Calculated properties

hexagonal LiO2Ta (P63/mmc) | HSE06 | formation enthalpy: -2.47 eV per atom